Within DFT (PBEsol), Sc6Mg6ReAu11Sn12 (space group No. 6) is found to have a shear modulus of 34 GPa and a Young's modulus of 90 GPa.
TiCoGa (space group P-62m) was studied in r2SCAN meta-GGA, where its shear modulus equals 76 GPa and its Young's modulus equals 196 GPa.
Cd4Nb2O9 (space group No. 165) was studied in r2SCAN meta-GGA, where its shear modulus equals 43 GPa and its Young's modulus equals 117 GPa.
Ca3InP3 (space group Pnma) was studied in r2SCAN meta-GGA, where its shear modulus equals 33 GPa and its Young's modulus equals 82 GPa.